First-principles data

ordered Hf0.5Zr0.5O2 (Pc), Si-H pair (Si_Hf–H_i), polar orthorhombic phase, Hf and Zr in alternate (001) planes, charge 0, spin 1/2, about C1 symmetry, nucleus: O with 1 Si at 1.64 Å, 1 Hf at 2.12 Å and 1 Zr at 2.26 Å, 1.64 Å from the atom with the most spin; DD-PBE0 on HSE06 geometries (remark: this charge is never the stable one); ¹⁷O Fermi contact term -26.5 MHz; uniaxial hyperfine constant b of the oxygen-17 nucleus (A∥ = a + 2b) -5.77 MHz; ¹⁷O C_Q 3.17 MHz; net unpaired spin inside the atomic Voronoi polyhedron 0.033 electrons
cubic Y2O3, substitutional Zn impurity at the Y site, charge -2, spin 1/2, on the Y site with 6 O at a mean 2.28 Å, about C1 symmetry, nucleus: O with 4 Y at 2.22 to 2.29 Å, 3.67 Å from the atom with the most spin; r²SCAN on HSE06 geometries (remark: this charge is never the stable one; in a test radical the isotropic part was over 25% off the all-electron value); ¹⁷O Fermi contact term -18.7 MHz; uniaxial hyperfine constant b of the oxygen-17 nucleus (A∥ = a + 2b) -4.24 MHz
monoclinic HfO2, C-Si pair (C_O–Si_Hf), charge -1, spin 1/2, on the O site with 4 Hf at a mean 2.20 Å, about C1 symmetry, nucleus: O with 1 Si at 1.66 Å and 2 Hf at 2.06 to 2.14 Å, 2.74 Å from the atom with the most spin; r²SCAN on HSE06 geometries (remark: this charge is never the stable one; in a test radical the isotropic part was over 25% off the all-electron value); ¹⁷O Fermi contact term -6.82 MHz; uniaxial hyperfine constant b of the oxygen-17 nucleus (A∥ = a + 2b) -2.50 MHz
alpha-quartz SiO2 (P3221), Al on Si's site next to interstitial Na, charge -1, spin 1/2, about C1 symmetry, nucleus: O with 2 Si at 1.59 to 1.73 Å and 1 Na at 2.43 Å, 1.73 Å from the atom with the most spin; r²SCAN on HSE06 geometries (remark: this charge is never the stable one; in a test radical the isotropic part was over 25% off the all-electron value); ¹⁷O Fermi contact term -28.2 MHz; uniaxial hyperfine constant b of the oxygen-17 nucleus (A∥ = a + 2b) -2.52 MHz
c-In2O3, Mg-Zn pair (Mg_In–Zn_In), charge -1, spin 1/2, on the In site with 6 O at a mean 2.18 Å and the In site with 6 O at a mean 2.19 Å, about C1 symmetry, nucleus: O with 2 In at 2.17 to 2.26 Å and 1 Mg at 2.18 Å, with the most spin; r²SCAN on HSE06 geometries (remark: this charge is never the stable one; in a test radical the isotropic part was over 25% off the all-electron value); ¹⁷O Fermi contact term -93.2 MHz; uniaxial hyperfine constant b of the oxygen-17 nucleus (A∥ = a + 2b) -115 MHz
beta-Ga2O3 (C2/m), C-Si pair (C_O–Si_Ga), charge 0, spin 1/2, on the Ga site with 4 O at a mean 1.84 Å and the O site with 3 Ga at a mean 1.87 Å, about C1 symmetry, nucleus: O with 3 Ga at 1.85 to 1.93 Å, 2.76 Å from the atom with the most spin; DD-PBE0 on HSE06 geometries; ¹⁷O Fermi contact term -27.2 MHz; uniaxial hyperfine constant b of the oxygen-17 nucleus (A∥ = a + 2b) -6.87 MHz; ¹⁷O C_Q 6.52 MHz; net unpaired spin inside the atomic Voronoi polyhedron 0.046 electrons
rutile SnO2 (P42/mnm), Ru on Sn's site, charge 0, spin 1, about D2h symmetry, nucleus: O with 3 Sn at 2.05 to 2.06 Å, 3.81 Å from the atom with the most spin, mean of 4 alike; PBEsol on HSE06 geometries; ¹⁷O Fermi contact term 1.19 MHz; uniaxial hyperfine constant b of the oxygen-17 nucleus (A∥ = a + 2b) -0.40 MHz; ¹⁷O C_Q 6.44 MHz; net unpaired spin inside the atomic Voronoi polyhedron 0.004 electrons
zincite (ZnO), substitutional Ni impurity at the Zn site, charge 0, spin 1, about Cs symmetry, nucleus: O with 1 Ni at 1.97 Å and 3 Zn at 1.97 to 1.98 Å, 1.97 Å from the atom with the most spin; HSE06; ¹⁷O Fermi contact term -18.6 MHz; uniaxial hyperfine constant b of the oxygen-17 nucleus (A∥ = a + 2b) -4.92 MHz; ¹⁷O C_Q -0.29 MHz; η_EFG 0.36; net unpaired spin inside the atomic Voronoi polyhedron 0.053 electrons; site-projected net spin of s character (PAW sphere) 0.004 electrons
sinoite (Si2N2O), Al-O pair (Al_Si–O_N), charge -1, spin 1/2, about C1 symmetry, nucleus: O with 2 Si at 1.62 to 1.63 Å, 3.54 Å from the atom with the most spin; r²SCAN on HSE06 geometries (remark: this charge is never the stable one; in a test radical the isotropic part was over 25% off the all-electron value); ¹⁷O Fermi contact term -9.23 MHz; uniaxial hyperfine constant b of the oxygen-17 nucleus (A∥ = a + 2b) -1.58 MHz
rutile (TiO2), substitutional Co impurity at the Ti site, charge 0, spin 1/2, about C1 symmetry, nucleus: O with 3 Ti at 1.92 to 2.01 Å, 4.05 Å from the atom with the most spin; HSE06 (remark: a lower, rearranged state exists); ¹⁷O Fermi contact term -0.44 MHz; uniaxial hyperfine constant b of the oxygen-17 nucleus (A∥ = a + 2b) -0.54 MHz; net unpaired spin inside the atomic Voronoi polyhedron 0.002 electrons; p contribution to the site's PAW-sphere spin magnetisation 0.002 electrons
sapphire (Al2O3), substitutional Os impurity at the Al site, charge -2, spin 1/2, about C1 symmetry, nucleus: O with 4 Al at 1.79 to 2.08 Å, 4.34 Å from the atom with the most spin; HSE06 (remark: this charge is never the stable one); ¹⁷O Fermi contact term -7.51 MHz; uniaxial hyperfine constant b of the oxygen-17 nucleus (A∥ = a + 2b) -0.51 MHz; ¹⁷O C_Q -2.28 MHz; η_EFG 0.86; net unpaired spin inside the atomic Voronoi polyhedron 0.004 electrons; site-projected net spin of s character (PAW sphere) 0.001 electrons
α-quartz GeO2, F-Hf pair (F_O–Hf_Ge), charge 0, spin 1/2, about C1 symmetry, nucleus: O with 2 Ge at 1.74 to 1.75 Å, 3.37 Å from the atom with the most spin; DD-PBE0 on HSE06 geometries (remark: this charge is never the stable one); ¹⁷O Fermi contact term -11.2 MHz; uniaxial hyperfine constant b of the oxygen-17 nucleus (A∥ = a + 2b) -1.09 MHz; ¹⁷O C_Q -7.23 MHz; net unpaired spin inside the atomic Voronoi polyhedron 0.017 electrons
baddeleyite (ZrO2), substitutional Os impurity at the Zr site, charge +2, spin 1, about C1 symmetry, nucleus: O with 1 Os at 1.93 Å and 2 Zr at 2.19 to 2.21 Å, 1.93 Å from the atom with the most spin; DD-PBE0 on HSE06 geometries; ¹⁷O Fermi contact term -5.76 MHz; uniaxial hyperfine constant b of the oxygen-17 nucleus (A∥ = a + 2b) -10.5 MHz; ¹⁷O C_Q -6.03 MHz; net unpaired spin inside the atomic Voronoi polyhedron 0.182 electrons
A-La2O3, Ge-Si pair (Ge_La–Si_La), charge -1, spin 1/2, about C1 symmetry, nucleus: O with 1 Ge at 1.91 Å and 3 La at 2.42 to 2.50 Å, 1.91 Å from the atom with the most spin; r²SCAN on HSE06 geometries (remark: this charge is never the stable one; in a test radical the isotropic part was over 25% off the all-electron value); ¹⁷O Fermi contact term -10.4 MHz; uniaxial hyperfine constant b of the oxygen-17 nucleus (A∥ = a + 2b) -7.63 MHz
rock-salt MgO, Ga-Ti pair (Ga_Mg–Ti_Mg), charge 0, spin 1/2, about C2v symmetry, nucleus: O with 5 Mg at 2.01 to 2.16 Å and 1 Ga at 2.24 Å, 3.5 Å from the atom with the most spin, mean of 2 alike; PBEsol on HSE06 geometries (remark: this charge is never the stable one); ¹⁷O Fermi contact term 4.72 MHz; uniaxial hyperfine constant b of the oxygen-17 nucleus (A∥ = a + 2b) 0.83 MHz; ¹⁷O C_Q 0.59 MHz; net unpaired spin inside the atomic Voronoi polyhedron 0.001 electrons
tetragonal HfSiO4 (I4_1/amd), La-La pair (La_Hf–La_Hf), charge 0, spin 1, about C1 symmetry, nucleus: O with 1 Si at 1.60 Å, 1 Hf at 2.11 Å and 1 La at 2.52 Å, 7.0 Å from the atom with the most spin; r²SCAN on HSE06 geometries (remark: the defect's images may have set the spin's place; in a test radical the isotropic part was over 25% off the all-electron value); ¹⁷O Fermi contact term -8.48 MHz; uniaxial hyperfine constant b of the oxygen-17 nucleus (A∥ = a + 2b) -12.4 MHz
InGaZnO4 (P2/m), W on In's site next to a vacancy of Ga, Ga and Zn ordered in rows, charge -1, spin 1/2, on the In site with 6 O at a mean 2.19 Å, about C1 symmetry, nucleus: O with 1 W at 1.98 Å, 1 Zn at 2.08 Å and 2 In at 2.22 to 2.23 Å, 1.98 Å from the atom with the most spin; r²SCAN on HSE06 geometries (remark: sensitive to the k-mesh; in a test radical the isotropic part was over 25% off the all-electron value); ¹⁷O Fermi contact term -7.82 MHz; uniaxial hyperfine constant b of the oxygen-17 nucleus (A∥ = a + 2b) -6.18 MHz
zircon-type ZrSiO4, substitutional Y impurity at the Zr site, charge 0, spin 1/2, about C1 symmetry, nucleus: O with 1 Si at 1.66 Å and 2 Zr at 2.13 to 2.83 Å, with the most spin; r²SCAN on HSE06 geometries (remark: the defect's images may have set the spin's place; in a test radical the isotropic part was over 25% off the all-electron value); ¹⁷O Fermi contact term -74.8 MHz; uniaxial hyperfine constant b of the oxygen-17 nucleus (A∥ = a + 2b) -77.7 MHz